{"compound": "reaction Cu(hfac)2* + H* → Cu(hfac)* + Hhfac* on Al/Cu-terminated θ-CuAl2(101)", "system": "Hhfac: hexafluoroacetylacetone (enol), hfac: hexafluoroacetylacetonate", "method": "optB88-vdW//rev-vdW-DF2", "remark": "this method puts whole depositions too far uphill; a bond is so stretched that an adsorbate may be little more than its pieces", "ΔE_rxn (species adsorbed separately) [eV]": -0.80}